Simulation summary

## theta-Al2O3 [C2/m], vacancy of Al next to a vacancy of O, charge +2, spin 3/2, on the Al site with 4 O at a mean 1.77 Å and the O site with 3 Al at a mean 1.83 Å, about Cs symmetry, nucleus: O with 2 Al at 1.90 to 1.91 Å, with the most spin
DFT-HSE06 results
remark: the ground state is unsure
Fermi contact hyperfine coupling a<sub>iso</sub> of ¹⁷O: -15.5 MHz
¹⁷O dipolar hyperfine coupling T (A∥ = a<sub>iso</sub> + 2T): -44.4 MHz
C<sub>Q</sub>(¹⁷O): -15.7 MHz
nuclear quadrupole coupling asymmetry η: 0.21
net unpaired spin inside the atomic Voronoi polyhedron: 0.919 electrons
PAW-sphere s spin population of the atom: 0.013 electrons